Computed values

Within r2SCAN+rVV10, a single W adatom on Si-substituted Mo(110) (Si in 1/4 of the top layer) (remark: the added element's arrangement is assumed) is found to have a minimum adatom–Mo distance at the TS of the lowest-barrier hop of 2.33 Å, a perpendicular height at the transition state for the most favourable hop, referenced to the clean surface's highest atom of 1.79 Å, a Bader charge at the transition state for the most favourable hop of -0.09 e and a magnitude of the adatom's Hirshfeld spin moment at the transition state of the lowest-barrier hop of 0.26 μ_B.
Within r2SCAN, an O atom (bonded to 4 In; 4.00 Å from the defect) at an O vacancy (charge 0; the missing O was bonded to 3 In; nearest metals In at 1.9 Å, In at 2.5 Å, In at 2.5 Å, In at 3.1 Å and In at 3.3 Å) in indium zinc oxide (amorphous, 5 In per 1 Zn) (remark: such values missed their lab check; a learned potential made the glass; it may ionize in a larger cell) is found to have a C_Q(¹⁷O) of 2.67 MHz and an EFG asymmetry parameter η of 0.69.
Within HSE06, a vacant Ga site (Va$_{Ga}$) in zincblende gallium(III) arsenide (F$\bar{4}$3m, no. 216) (energetically preferred configuration in each charge state) (remark: it may have changed its form) is found to have a defect level (-2/-3) above E$_{v}$ with -2% biaxial strain in the (001) plane, in the energetically preferred orientation of 0.683 eV.
Within HISS, an O vacancy holding two H in amorphous In-Ga-Zn oxide (In:Ga:Zn = 1:3:6) (remark: a learned potential made the glass; not checked against measurements) is found to have a standard deviation σ among sites of the smallest one-hop energy barrier for converting two metal-bonded hydrogen atoms into one metal-bonded hydrogen atom and a hydroxyl at charge 0 of 0.49 eV and a site-to-site variation (standard deviation) of the lowest single-step migration energy, H moving among metals at charge 0 of 0.31 eV.
rutile TiO2 with 1 Al for Ti and 1 F for O in 8 formula units (lowest arrangement found, (110) film at +2% biaxial strain, space group P1) was studied in HSE06 on r2SCAN+rVV10 geometries (remark: not checked against measurements), where its calculated VBM–CBM gap equals 3.67 eV.
the reaction cyclo[CH(O)CHCHCHCHCH]* → C6H6* + O* on Ru(10-15) was studied in optB88-vdW//rev-vdW-DF2 (remark: not checked against measurements), where its reaction energy at infinite separation of the adsorbed species equals -1.39 eV.
An O atom (of a hydroxyl; neighbours In at 2.22 Å (which has 6 O), In at 2.28 Å (5 O), In at 2.30 Å (5 O); H at 1.007 Å; 1.01 Å from the defect) at interstitial H (charge +1; as a hydroxyl; nearest metals In at 2.7 Å, Ga at 2.7 Å, In at 2.7 Å, In at 2.8 Å and In at 2.9 Å) in amorphous mixed oxide of indium, gallium and zinc in the atomic proportions 4:1:1 was studied in r2SCAN with half a core hole (remark: such values missed their lab check; a learned potential made the glass), where its O K-edge absorption onset shift relative to the same atom without the defect equals 1.89 eV and its ΔE$_{centroid}$ (O K-edge XAS, relative to the same atom without the defect) equals 1.44 eV.
An In atom (neighbours O at 2.06, 2.10, 2.28 and 2.33 Å; H at 1.72 Å; nearest metal Zn at 3.06 Å; 1.72 Å from the defect) at an O vacancy holding two H (charge +2; as one H on metal and a hydroxyl; the missing O was bonded to 2 In and 2 Zn; nearest metals In at 2.0 Å, Zn at 2.5 Å, In at 2.8 Å, Zn at 3.1 Å and Zn at 3.5 Å) in amorphous mixed oxide of indium, gallium and zinc in the atomic proportions 1:1:2 was studied in r2SCAN ΔSCF (remark: not checked against measurements; a learned potential made the glass; without the cell's charged background, about 0.2 eV higher per unit of positive charge), where its indium 3d core-level binding energy minus its mean value in the film without defects equals 0.24 eV.
gaseous MoCpCl(CO)3 (name: tricarbonylchloro(cyclopentadienyl)molybdenum) was studied in binary-encounter-Bethe (BEB) theory on Hartree-Fock orbitals with an ωB97M-V threshold (remark: not checked against measurements; Hartree-Fock's electronic state may differ from DFT's), where its 50 eV total electron ionisation (EI) cross-section equals 23.4 Å², its 70 eV total electron ionisation (EI) cross-section equals 25.3 Å², its 100 eV total electron ionisation (EI) cross-section equals 25.2 Å², its 200 eV total electron ionisation (EI) cross-section equals 20.6 Å², its 500 eV total electron ionisation (EI) cross-section equals 12.4 Å² and its 1000 eV total electron ionisation (EI) cross-section equals 7.58 Å².
Within r2SCAN, cubic wolfram (Im$\bar{3}$m, no. 229) (uniaxial tension along [111] superimposed on a constant hydrostatic pressure of 4 GPa, other stress components relaxed, stress and strain relative to the hydrostatic state) is found to have a transverse strain perpendicular to the loading direction and to [1$\bar{1}$0] at 1% tensile strain of -0.3 %, a transverse strain perpendicular to the loading direction and to [1$\bar{1}$0] at 2.5% tensile strain of -0.7 %, a transverse strain perpendicular to the loading direction and to [1$\bar{1}$0] at 5% tensile strain of -1.5 %, a transverse strain perpendicular to the loading direction and to [1$\bar{1}$0] at 7.5% tensile strain of -2.1 %, a transverse strain perpendicular to the loading direction and to [1$\bar{1}$0] at 10% tensile strain of -2.8 % and a transverse strain perpendicular to the loading direction and to [1$\bar{1}$0] at 12.5% tensile strain of -3.4 %.
A vacant Al site (Va$_{Al}$) in wurtzite aluminium nitride (overall spin moment 2 μB when the defect charge is +1, 3 μB when it is 0) was studied in HSE06 (remark: may be a broken-symmetry spin state; such values missed their lab check), where its emission linewidth at 0 K for electron capture by the +1 charge state equals 0.44 eV and its PL band width W(0 K) for hole capture by the 0 state equals 0.44 eV.
An H atom (of a hydroxyl; nearest O at 0.971 and 2.12 Å; its O has Zn at 2.02 Å (which has 4 O), Ga at 2.03 Å (5 O), In at 2.30 Å (6 O)) at interstitial H (charge +1; as a hydroxyl; nearest metals Ga at 2.4 Å, In at 2.5 Å, Ga at 2.5 Å, Zn at 2.6 Å and Ga at 2.9 Å) in amorphous mixed oxide of indium, gallium and zinc in the atomic proportions 2:2:1 was studied in HSE06 on r2SCAN geometries (remark: such values missed their lab check, which had only other elements; a learned potential made the glass), where its ²H quadrupole coupling constant C_Q equals 0.276 MHz and its EFG asymmetry parameter η equals 0.06.
the Σ13 (31-40) twin boundary in WC-type TaN was studied in LAK + Landauer transport (remark: the same calculation in r2SCAN missed its lab check on pure metals' clean boundaries; a lower structure may exist; sensitive to the cell, as the crystal has few channels), where its areal resistance equals 1510 fΩ m², its 1 − T̄ (T̄ = mean electron transmission probability) equals 97.8 % and its area-normalised Landauer conductance, G/A equals 0.0006467 ×10¹⁵ S/m².
Within ωB97M-V//r2SCAN+rVV10, the etch reaction CuCl(s) + CH3COOH(g) → Cu(CH3COO)(g) + HCl(g) of CuCl in its bulk form (F-43m) (remark: only r2SCAN+rVV10 has a lab check's verdict) is found to have an overall reaction energy per atom removed of 3.05 eV.
Within r2SCAN+rVV10//rev-vdW-DF2, the surface reaction CH$_{2}$NC_ads → CHNC_ads + H_ads on single-crystal Ni(111) (remark: the same calculation in rev-vdW-DF2 missed its lab check) is found to have a forward barrier E$_{a}$,fwd, referenced to the adsorbed reactant of 0.50 eV.
The reaction B-N + H2O → B-OH + H-N of one molecule with one B-N bond in amorphous SiBCN with 8% H (modelled as Si28B24N54C8H10) (at one 1.44 Å bond picked for a low product, with the attacked B bonded to 2 N and 1 C, and the leaving N to 1 H and 2 B at angles of 104° and 114° to the bond) was studied in PBE0-D3(BJ) on r2SCAN+rVV10 geometries (remark: not checked against measurements; the glass is a bond-switching model; this glass's gap and easiest reactions may be those of defects), where its energy of the pre-reaction complex relative to the gas-phase molecule and the bare glass equals -0.15 eV.
Within r2SCAN ΔSCF on r2SCAN+rVV10 geometries, a Cl atom (in Cl3Ti; bonded to Ti; accepting an H bond from O; Cl-Ti 2.27 Å; one of 2 alike) of the adsorbed product of the step O-H* + TiCl4 → O-TiCl3* + HCl on hydroxylated α-Al$_{2}$O$_{3}$(0001) (15.3 bridging OH/nm²) (areal coverage of 0.73 per square nanometer) (remark: its lab check passed, but had no case like this; the product may have lower forms) is found to have a Cl 2p3/2 core-level binding energy (CLBE, from the surface's pre-adsorption vacuum level, aligned to one measured peak) of 202.61 eV.
The reaction Hf-O + H2O → Hf-OH + H-O of one molecule with one Hf-O bond in HfO$_{2}$ (amorphous) (one 1.92 Å bond screened for low saddle-point and product energies, nearest neighbours 7 O for the attacked Hf and 2 Hf for the leaving O, whose bond angle is 113°) was studied in r2SCAN+rVV10 (remark: this method missed its lab check on reaction energies; a learned potential made the glass; other bonds change too; the search is unsure in glasses with a metal; the attacked bond doesn't fully break), where its Gibbs free energy of reaction at 25 °C with each gas at 1 bar equals -0.85 eV, its Gibbs free energy of reaction at 400 °C with each gas at 1 bar equals -0.22 eV and its Gibbs free energy of reaction at 900 °C with each gas at 1 bar equals 0.57 eV.
Within r2SCAN, an H atom (neighbours In at 1.69 Å (which has 3 O); nearest O at 2.50 and 2.67 Å) at an O vacancy holding one H (charge -1; as H on metal; the missing O was bonded to 2 In and 1 Zn; nearest metals Zn at 1.7 Å, In at 1.7 Å, In at 2.3 Å, Zn at 3.2 Å and In at 3.3 Å) in amorphous InGaZnO$_{4}$ with a low mass density of 5.53 g cm⁻³ (remark: such values missed their lab check, which had only other elements; a learned potential made the glass; metals trap two of the electrons, and in HSE06 such forms are almost never as stable as charge +1) is found to have a ²H quadrupole coupling constant C_Q of 0.069 MHz and an EFG asymmetry parameter η of 0.04.
Within HSE06, a Ge vacancy near the SiO$_{2}$/Si$_{0.75}$Ge$_{0.25}$(001) interface (Si$_{0.75}$Ge$_{0.25}$ strained to Si) (7.7 Å deep in Si$_{0.75}$Ge$_{0.25}$ from interface 1, site coordinated by 1 Ge and 3 Si) (remark: one site in one model; not converged with the cell's size; this method missed its lab check) is found to have an ε(-1/-2) − E$_{VBM}$, a-SiO$_{2}$ of 4.36 eV and a trap depth below the conduction band of amorphous SiO$_{2}$, -1/-2 transition of 3.11 eV.
the Be–K pair (neutral atoms, isolated) (lowest state found, impact parameter b = 0, vs. E$_{cm}$) was studied in scalar-relativistic MP2 (remark: not checked against measurements), where its distance of closest approach at 1 eV equals 2.387 Å, its distance of closest approach at 3 eV equals 1.886 Å, its distance of closest approach at 10 eV equals 1.335 Å, its distance of closest approach at 30 eV equals 1.009 Å, its distance of closest approach at 100 eV equals 0.708 Å and its distance of closest approach at 300 eV equals 0.4576 Å.
One Ne atom in Si$_{3}$N$_{4}$ (amorphous) (at the TS, bottleneck of one cell, ring = 5 Si + 5 N, d(bottleneck center–nearest atom) = 1.18 Å in the unperturbed host, guest–host d$_{min}$ = 2.20 Å for Ne···N) was studied in r2SCAN+rVV10 (remark: a learned potential made the glass; bonds of the glass change), where its guest harm. vib. freq. (highest, glass fixed) equals 470 1/cm and its 2nd highest harmonic frequency of the guest (host atoms fixed) equals 360 1/cm.
CH$_{2}$NC* + O* → CHNC* + OH* on Co(0001) was studied in r2SCAN+rVV10//rev-vdW-DF2 (remark: the same calculation in rev-vdW-DF2 missed its lab check), where its ΔE‡ from the separately adsorbed reactants equals 1.01 eV.
A Ge-for-S substitution (Ge$_{S}$) in molybdenite (molybdenum(IV) sulfide) (P6$_{3}$/mmc, no. 194) was studied in r2SCAN+rVV10, where its shortest Ge–Mo bond length, q = 0 equals 2.57 Å, its Ge off-site displacement, q = 0 equals 0.35 Å, its shortest Ge–Mo bond length, q = -1 equals 2.54 Å and its Ge off-site displacement, q = -1 equals 0.22 Å.
CH$_{2}$C(O)CHC(C)O* + O* → CHC(O)CHC(C)O* + OH* on Rh(211) was studied in harmonic transition-state theory on optB88-vdW//rev-vdW-DF2 (remark: the same calculation in rev-vdW-DF2 missed its lab check on barriers), where its log10(k$_{f}$/s⁻¹) at 200 °C, per site at unit coverages equals -4.9, its log10(k$_{f}$/s⁻¹) at 300 °C, per site at unit coverages equals -1.8, its log10(k$_{f}$/s⁻¹) at 400 °C, per site at unit coverages equals 0.4 and its log₁₀(k_−1/s⁻¹), reverse step, per site with θ = 1 for each reacting adsorbate, T = 300 °C equals -0.7.
an extra Zn atom in amorphous CaMgSi2O6 (charge +1, Fermi level at mid-gap, mean over cells' lowest sites) was studied in r2SCAN (remark: not checked against measurements; a learned potential made the glass), where its E$_{sol}$ (ref. bulk Zn) equals 1.53 eV and its E$_{sol}$ (ref. free Zn atom) equals 0.05 eV.
Within r2SCAN molecular dynamics, the germanium recoil atom in cubic ordered Si$_{0.5}$Ge$_{0.5}$ (F$\bar{4}$3m, no. 216) (17.2 eV transferred to an atom coordinated to 4 Si, single event, 144 atoms per cell, 0 K, initial momentum along [-0.08 -1 -0.75], 33° off the direction to a bonded atom, Ge lying 3.9 Å downrange at a lateral offset of 0.6 Å) is found to have a distance between the recoiling atom and its original site 60.37 fs into the recoil of 2.53 Å, a distance between the recoiling atom and its original site 91.18 fs into the recoil of 2.82 Å, a distance between the recoiling atom and its original site 134.94 fs into the recoil of 2.88 Å, a distance between the recoiling atom and its original site 199.42 fs into the recoil of 2.60 Å, a distance between the recoiling atom and its original site 296.75 fs into the recoil of 0.94 Å and a distance between the recoiling atom and its original site 444.75 fs into the recoil of 1.57 Å.
the reaction Ti(CH3CH(CH3)O)4* → Ti(CH3CH(CH3)O)3* + CH3CH(CH3)O* on Si-terminated C49-TiSi2(021) (axes a < c < b) was studied in harmonic transition-state theory on r2SCAN+rVV10//rev-vdW-DF2 (remark: the same calculation in rev-vdW-DF2 missed its lab check on barriers), where its log10 of the forward rate constant in s⁻¹ at 200 °C equals 9.2, its log10 of the forward rate constant in s⁻¹ at 300 °C equals 9.9, its log10 of the forward rate constant in s⁻¹ at 400 °C equals 10.4, its log₁₀(k_−1/s⁻¹), reverse step, per site with θ = 1 for each reacting adsorbate, T = 300 °C equals 1.8 and its log10 of the reactive sticking probability at 300 °C equals 0.0.
The 24 Zn atoms in amorphous In-Zn oxide (In:Zn = 2:1) (defect-free, quenched sample 2) was studied in LAK on r2SCAN geometries (remark: such values missed their lab check; a learned potential made the glass), where its mean absolute ⁶⁷Zn NQCC (C_Q) over all Zn nuclei equals 20.0 MHz, its mean absolute ⁶⁷Zn quadrupolar coupling constant C_Q over the 21 sites coordinated by 4 O atoms equals 21.4 MHz and its mean absolute ⁶⁷Zn quadrupolar coupling constant C_Q over the 3 sites coordinated by 5 O atoms equals 10.3 MHz.
Within HSE06 on r2SCAN geometries, an O vacancy (charge +1; the missing O was bonded to 3 Ga; nearest metals Ga at 1.2 Å, Ga at 1.8 Å, Ga at 3.3 Å, Ga at 3.6 Å and Ga at 3.6 Å) in indium gallium oxide (amorphous, 1 In per 5 Ga) (remark: not checked against measurements; a learned potential made the glass; this form is never the stable one in HSE06) is found to have a standard deviation of the complete electron paramagnetic resonance line shape from hyperfine coupling to indium, gallium and hydrogen nuclei of 84.1 mT, a standard deviation of the full EPR spectrum due to In, Ga and H hyperfine splittings excluding the largest-contributing nucleus of 50.3 mT and an unpaired-spin participation ratio relative to the cell size (about 180 atoms) of 0.039.
Within PBEsol, 5-atom platinum cluster on the (111) surface of iridium (lowest-energy isomer identified, without surface reaction) (remark: the same calculation in r2SCAN+rVV10 missed its lab check; a larger cell may hold a lower, longer shape) is found to have a cluster binding energy per atom vs. separated adatoms on the surface (positive = bound) of 0.50 eV, a detachment energy of one atom to an isolated adatom of 0.93 eV, an excess energy per atom relative to the bulk metal of 0.51 eV and a fragmentation energy, N → 3 + 2 atoms, both fragments adsorbed of 1.07 eV.
Within ωB97X-D3(BJ), gaseous WH2F4⁻ (doublet, anion of: tetrafluorodihydridotungsten) is found to have a tungsten–hydrogen distance (centre to ligand) of 1.697 Å, a tungsten–fluorine distance (centre to ligand) of 1.932 Å, a smallest F–W–F bond angle of 88 degrees, a widest F–W–F angle of 171 degrees, a narrowest F–W–H angle of 80 degrees and a ∠(F–W–H)_max of 144 degrees.